DFT results

With r²SCAN, we obtain for ordered Ba<sub>0.75</sub>Sr<sub>0.25</sub>Cl<sub>2</sub> (space group Pm-3m, cubic) a formation energy of -2.91 eV per atom.
Calculations on NaRa<sub>2</sub>O<sub>6</sub>I (space group Fm-3m, cubic) with LDA (remark: doubtful: it includes the strain energy of another functional's geometry) yield a formation energy of -2.20 eV per atom.
Calculations on PtNi<sub>3</sub> (space group R-3m, rhombohedral) with HSE06 yield a formation energy of -0.20 eV per atom.
With r²SCAN, we obtain for GaSc3N4 (space group C2/m) a formation energy of -1.65 eV per atom.
With PBEsol, we obtain for CdTlP3O6 (space group R3) a formation energy of -1.56 eV per atom.
With BEEF-vdW, we obtain for MgCu<sub>2</sub>SiSe<sub>4</sub> (space group I-42m, tetragonal) a formation energy of -0.53 eV per atom.
With r2SCAN+rVV10, we obtain for MgPtAl<sub>5</sub> (space group P4/mmm, tetragonal) a formation energy of -0.37 eV per atom.
With PBEsol, we obtain for ScInAl2O6 (space group P-3m1) a formation energy of -2.84 eV per atom.
With r²SCAN, we obtain for Rh<sub>4</sub>NiRuAl<sub>6</sub> (space group I4/mmm, tetragonal) a formation energy of -1.03 eV per atom.
Calculations on Cs<sub>2</sub>SrMgBi<sub>2</sub> (space group P-4m2, tetragonal) with LDA yield a formation energy of -0.75 eV per atom.
Calculations on In<sub>4</sub>BSb<sub>5</sub> (space group Imm2, orthorhombic) with optB88-vdW (remark: doubtful: it includes the strain energy of another functional's geometry) yield a formation energy of 0.11 eV per atom.
Calculations on ZrNbVN<sub>3</sub> (space group Cm, monoclinic) with r²SCAN yield a formation energy of -1.31 eV per atom.
Calculations on NaGaGeSeS<sub>3</sub> (space group P1, triclinic) with HSE06 yield a formation energy of -0.76 eV per atom.
Calculations on NbPt (space group P4/mmm, tetragonal) with TPSS yield a formation energy of -0.66 eV per atom.
With r²SCAN, we obtain for ordered Ga<sub>0.75</sub>Al<sub>0.25</sub>N (space group R3m, rhombohedral) a formation energy of -0.88 eV per atom.
With PBEsol, we obtain for Y4NbV3Si4 (space group I-42m) a formation energy of -0.62 eV per atom.
With HSE06, we obtain for NbNiCu (space group I4mm) a formation energy of -0.02 eV per atom.
Calculations on Ba<sub>10</sub>LaMg (space group I4/mmm, tetragonal) with MACE-MPA-0 (machine-learned potential) (remark: doubtful: it relaxed to a cell whose proportions differ from the given one's by over 8%) yield a formation energy of 0.06 eV per atom.
With r²SCAN, we obtain for Y<sub>2</sub>ZrAs<sub>3</sub> (space group I4/mmm, tetragonal) a formation energy of -1.63 eV per atom.
Calculations on Zr5MoC2N4 (space group P-6m2) with HSE06 (remark: doubtful: it includes the strain energy of another functional's geometry) yield a formation energy of -1.15 eV per atom.
With PET-OMAD-S (machine-learned potential), we obtain for NaAg<sub>3</sub>Br<sub>3</sub>I (space group P4/mmm, tetragonal) a formation energy of -0.63 eV per atom.
Calculations on CuAl2-type CuIn<sub>2</sub> (space group I4/mcm, tetragonal) with PBEsol yield a formation energy of -0.01 eV per atom.
Calculations on PtAl<sub>4</sub>Si (space group R-3m, rhombohedral) with rMS-RPBEl (remark: doubtful: it includes the strain energy of another functional's geometry) yield a formation energy of -0.44 eV per atom.
Calculations on Ir2AuZn3 (space group P4/mmm) with LDA yield a formation energy of -0.19 eV per atom.
Calculations on Zn<sub>2</sub>AgInTe<sub>4</sub> (space group I-42m, tetragonal) with PBEsol yield a formation energy of -0.30 eV per atom.
Calculations on ScGaAl<sub>2</sub>N<sub>4</sub> (space group R3m, rhombohedral) with r²SCAN yield a formation energy of -1.39 eV per atom.
With PBEsol, we obtain for Cu<sub>2</sub>SbTe (space group P-6m2, hexagonal) a formation energy of 0.01 eV per atom.
Calculations on Mg2SnGeP4 (space group I-4) with LDA (remark: doubtful: it includes the strain energy of another functional's geometry) yield a formation energy of -0.30 eV per atom.
With PET-OMAD-S (machine-learned potential), we obtain for ScAgZnAl (space group F-43m, cubic) a formation energy of -0.36 eV per atom.
With HSE06, we obtain for Ti<sub>3</sub>Mo<sub>3</sub>IrAl (space group R3, rhombohedral) a formation energy of -0.42 eV per atom.
Calculations on SrRhNi (space group Imma, orthorhombic) with SCAN (remark: doubtful: it includes the strain energy of another functional's geometry) yield a formation energy of -0.14 eV per atom.
Calculations on Li3BiSe3S (space group Cm) with r²SCAN yield a formation energy of -0.82 eV per atom.